PBE+D3(BJ) predicts that a sheet of BiSbSe3 (two layers, turned 180°, Se over Bi) has a unit-cell edge length a of 4.068 Å, a mean nearest-neighbor separation of 2.861 Å, an out-of-plane distance between the outermost atoms of 16.56 Å and a center-to-center interlayer distance of 9.602 Å.
rev-vdW-DF2 predicts that WSeS [P-6m2, hexagonal] (superlattice with a 2 + 2 repeat) has an electron effective mass m* of 0.43 m_0.
GGA-PBE gives ordered Cd0.25Mg0.25Zn0.5Se [P-42m, tetragonal] an electron effective mass m* of 0.11 m_0.
r²SCAN predicts that PbSnPd4Ge2 [P2_1, monoclinic] (superlattice with a 2 + 2 repeat) has a formation energy of -0.4 eV atom⁻¹.
GGA-PBEsol gives TaVO4 [I-4m2, tetragonal] a magnetization M of 0.3 μ_B/atom.
GGA-PBEsol predicts that Mo2WTaP4 [Pmm2, orthorhombic] (remark: doubtful: it includes the strain energy of another functional's geometry) has a formation energy of -0.7 eV atom⁻¹.
GGA-PBEsol predicts that Ga6As4BiSb [Pmn2_1, orthorhombic] (superlattice with a 2 + 2 repeat) has an atomic volume of 26 Å^3/atom.
PBEsol0 gives KLiClI [R3m] a theoretical electronic band gap of 5.2 eV.
PET-OMAD-S (machine-learned potential) predicts that AlMgAg4Sc2 [P4/mmm, tetragonal] (superlattice with a 1 + 1 repeat) has a bulk modulus of 87 GPa.
HSE06+D3(BJ) predicts that a two-dimensional (2D) nanosheet of Bi2S3 (double layer, interlayer rotation 180°, S–S eclipsed across the interface) has a valence band maximum below the vacuum level of 6.7 eV.
r²SCAN gives Al3PSbAs [Pmm2] (1 + 1 superlattice) an electron effective mass m* of 0.27 m_0.
LDA+SOC gives a sheet of ZrSeTe (two layers, parallel, Se over Se) an electronic density of states near the Fermi level (within about 0.2 eV) of 0.278 states/eV per atom.
PBE+D3 gives a two-dimensional (2D) nanosheet of SnSe2 (bilayer, 0° twist, Se over deeper-lying Se) an electron affinity of 5.1 eV.
PBE+D3(BJ) predicts that SnVSe2S2 [Pm, monoclinic] (superlattice with a 1 + 1 repeat) has a magnetization M of 0.1 μ_B/atom.
DFT-LDA gives CoIrRu2 [I4/mmm, tetragonal] an electronic density of states near the Fermi level (within about 0.4 eV) of 1.279 states/eV per atom.
GGA-PBEsol gives SnGeSi4 [I-4m2] (1 + 1 superlattice) a shear sound speed (polycrystalline) of 3.671 km s⁻¹ and a ΘD (elastic) of 428.6 K.
PBE+D3(BJ) gives ReMoS2Te2 [Cm, monoclinic] a density of 8.341 g/cm3, a mean nearest-neighbor separation of 2.492 Å, a unit-cell edge length a of 12.93 Å, a b lattice parameter of 3.267 Å, a cell length c of 5.736 Å and a β (conventional cell) of 98.66 deg.
SevenNet-l3i5 (machine-learned potential) gives Ni4Co [I4/m] a formation energy of 0.0 eV atom⁻¹.
r²SCAN predicts that chalcopyrite AlAgSe2 has a theoretical electronic band gap of 1.7 eV. Experiment gives it a band gap of 2.55 eV (chalcopyrite).
GFN1-xTB (tight binding) predicts that CuAu-ordered GaAs0.5P0.5 [P-4m2, tetragonal] has an atomic volume of 23 Å^3/atom.
SCAN predicts that ordered In0.5Ga0.5P0.5As0.5 [Pmm2, orthorhombic] has a theoretical electronic band gap of 0.4 eV.
GGA-PBE gives CdZnHf [Imma, orthorhombic] (superlattice with a 1 + 1 repeat) (remark: doubtful: the average over energy may be far from the value at the Fermi level itself, and can even change the other way) an electronic density of states near the Fermi level (within about 0.4 eV) of 0.913 states/eV per atom.
PET-OMat-S (machine-learned potential) predicts that Mg3Zn3S2Se4 [Pmn21] (2 + 2 superlattice) has a formation energy of -1.0 eV atom⁻¹.
r²SCAN gives a two-dimensional (2D) nanosheet of WS2 (parallel-stacked bilayer, S on top of W) (remark: doubtful) an electron affinity of 4.0 eV.